DFT results

rutile-type TiO₂ with 4 Al and 4 Ta substituted on the Ti sublattice per 8-formula-unit cell, lowest arrangement found, stress-free, space group P-421m, the ideal rutile cell's axes a ≤ b by LDA (remark: the same calculation in r2SCAN+rVV10 missed its lab check; undoped rutile TiO2 comes out much too soft) → soft-mode frequency (E ∥ a) 125 cm-1, soft TO mode frequency for E ∥ b 125 cm-1, ω_soft (E ∥ c) 357 cm-1, Δε_soft/ε_ion along a 0.40, soft-mode fraction of the ionic dielectric tensor component ε_ion,bb 0.40, soft-mode fraction of the ionic dielectric constant along c 0.72
ZrN in Fm3̄m, No. 225, Zn interstitial migration by PBEsol on r2SCAN geometries (remark: not checked against measurements) → 3D migration barrier 1.82 eV, solution energy at the highest saddle point, relative to bulk Zn 9.94 eV, true interstitial energy above the ground-state configuration on a host lattice site 0.58 eV, migration barrier for purely interstitial diffusion, without occupying a host lattice site 1.24 eV
orthorhombic Pbcn HfO₂, clamped to the polar phase's (001) plane at +2% biaxial strain, in its own lowest orientation by HSE06 on r2SCAN+rVV10 geometries (remark: not checked against measurements) → highest occupied level relative to that of the polar Pca2_1 film, aligned at the anions -0.13 eV, conduction-band offset relative to the polar Pca21 film (anion-aligned) -0.16 eV
fragmentation of gaseous WCl⁺ to W⁺ and neutral Cl by ωB97M-V//ωB97X-D3(BJ) (remark: not checked against measurements; includes a large, rough spin-orbit shift) → dissociation energy (T = 0 K) 3.95 eV